Within r2SCAN meta-GGA, antiperovskite AlFe₃C is found to have a net magnetization of 1.18 μ_B/atom.

Sc substituting for Ti (Sc_Ti) in MoTiS₄ [P6̄m2, #187] (1 in 4) was studied in DFT-LDA, where its density of electronic states g(E) within roughly 0.4 eV on either side of the Fermi level equals 0.190 states/eV per atom.

Within PBEsol+D3, Ga substituting for Zn (Ga_Zn) in Zn₂Mg₃O₅ [Immm, #71] (1 in 10) (remark: doubtful: it includes the strain energy of another functional's geometry) is found to have an energy of substitution of 1.03 eV.

The (010) facet of Cu₂Pt [P2₁/m, #11] (6.8 Å film) was studied in PET-OMAD-S (machine-learned potential), where its surface energy per unit area equals 2.05 J/m^2.